Compound & Symmetry & Case & Method & Remark & Minimum optical phonon frequency ω_min at the Γ point (imaginary modes negative) [cm⁻¹] \\
\hline
PtV3N & Pm-3m, No. 221 & - & DFT (PBEsol) & - & 150.6 \\
ordered Cd0.375Zn0.625S0.5Se0.5 & P3m1, No. 156 & - & PET-OMAD-S (machine-learned potential) & - & 20.65 \\
Ga3Pd2Mg2 & C2/m, No. 12 & - & SevenNet-l3i5 (machine-learned potential) & - & 61.47 \\
ReSrF6 & R-3m, No. 166 & - & SevenNet-0 (machine-learned potential) & - & -49.54 \\
In3Zn3Ag2 & R32, No. 155 & - & HSE06 hybrid DFT & - & 14.99 \\
RhCo2Fe & I4/mmm, No. 139 & - & PET-OMat-S (machine-learned potential) & - & 157.7 \\
B3P2As & Pmm2, No. 25 & - & DFT (PBEsol) & - & 145.4 \\
InCuAgY & F-43m, No. 216 & - & WC & - & 100.8 \\
V6NO & R-3, No. 148 & - & DFT (PBEsol) & - & 91.79 \\
Ni4PtFeMn4 & P4/m, No. 83 & - & DFT-LDA & - & 84.38 \\
Au7Zn2 & P-31m & - & SevenNet-l3i5 (machine-learned potential) & - & 32.79 \\
Ru3Mo4 & I4/mmm & - & MACE-MPA-0 (machine-learned potential) & doubtful: it relaxed to a cell whose proportions differ from the given one's by over 8% & 63.84 \\
C10H4F3NO2S & P21/c, No. 14 & pressure: 4 GPa & HSE06+D3(BJ) & - & 22.95 \\
Ag4HF3 & Pm-3m & - & PET-MAD-S 1.6 (machine-learned potential) & - & -264.5 \\
Pb7S3Se3Te & R3m & - & SevenNet-0 (machine-learned potential) & - & 18.70 \\
ScAgLiAl & F-43m & - & HSE06 hybrid DFT & - & 181.3 \\